Computed values

DFT (r2SCAN) gives TlCaP3O9 [P-6c2, #188] a ΔHf of -2.46 eV per atom.